Calculated properties

InSbS (Cm), isolated sheet, 1-layer slab by HSE06+D3 => theoretical smallest direct gap 2.042 eV
ZrBrCl (R3m) by HSE06+D3(BJ) => theoretical smallest direct gap 1.994 eV, harmonic mean of the directional hole effective masses 0.598 mₑ